compound; space group; expt.; method; result
sulvanite copper niobium selenide; #215; -; DFT-LDA; formation enthalpy -0.5 eV per atom
crocoite (lead chromate); -; formation enthalpy -930.9 kJ/mol, or -1.608 eV/atom (298.15 K); MS2; formation enthalpy -1.6 eV per atom
AlTi4N3; P63/mmc; -; HSE06+D3; formation enthalpy -1.7 eV per atom
AuCu3-type uranium trialuminide; -; -; AM05; spin moment per U atom 1.73 μ_B